DFT results

Compound	System	Method	Remark	Transition level below conduction band (0/-2) [eV]	Transition level above valence band (0/-2) [eV]
O interstitial in amorphous InGaZnO4 (cooling rate 3 K/ps)	at a site where it rests at charge 0 as a peroxide ion, with O bonded to Zn at 2.08 Å, Ga at 2.20 Å, Zn at 2.21 Å, and O bonded to Ga at 1.93 Å, In at 2.20 Å	DD-PBE0	a learned potential made the glass; not checked against measurements, and a related check on crystals missed; one site in one model	1.10	2.33